{"compound": "Zr3Ta2C5", "system": "(100) film, about 14 Å thick ({211} on the underlying cubic axes), with Al for the outermost Ta", "method": "PBEsol", "vacuum work function [eV]": 5.10}
{"compound": "ordered MgS0.2Te0.8", "space_group": "I-4m2", "system": "(100) surface plane, film thickness 4.5 Å", "method": "PBEsol", "remark": "doubtful: the cells may differ in a second way, such as a distortion that only some of them made, so their differences needn't come from the stated change", "computed electronic band gap [eV]": 2.09}